bare (100) face of TiN, dimethylbis(methylcyclopentadienyl)hafnium adsorbed, simulation cell cross-section 1.78 nm² by transition-state theory on optB88-vdW//r2SCAN+rVV10 (remark: not checked against measurements) => Arrhenius activation energy for molecular desorption (250 °C) 1.11 eV, common logarithm of k<sub>des</sub> in s⁻¹ for the molecularly adsorbed species leaving intact at 150 °C 4.8, common logarithm of k<sub>des</sub> in s⁻¹ for the molecularly adsorbed species leaving intact at 250 °C 7.4, common logarithm of k<sub>des</sub> in s⁻¹ for the molecularly adsorbed species leaving intact at 350 °C 9.1, common logarithm of k<sub>des</sub> in s⁻¹ for the molecularly adsorbed species leaving intact at 450 °C 10.3
clean Ru(10-10) surface, MoOCl4 adsorbed, simulation cell cross-section 0.92 nm² by transition-state theory on optB88-vdW//r2SCAN+rVV10 (remark: not checked against measurements; a bond of the adsorbed molecule is much longer than in the gas; its electronic state is in doubt; r2SCAN+rVV10's magnetism here may be an artefact) => Arrhenius activation energy for molecular desorption (250 °C) 5.63 eV, common logarithm of k<sub>des</sub> in s⁻¹ for the molecularly adsorbed species leaving intact at 150 °C -49.0, common logarithm of k<sub>des</sub> in s⁻¹ for the molecularly adsorbed species leaving intact at 250 °C -36.1, common logarithm of k<sub>des</sub> in s⁻¹ for the molecularly adsorbed species leaving intact at 350 °C -27.4, common logarithm of k<sub>des</sub> in s⁻¹ for the molecularly adsorbed species leaving intact at 450 °C -21.2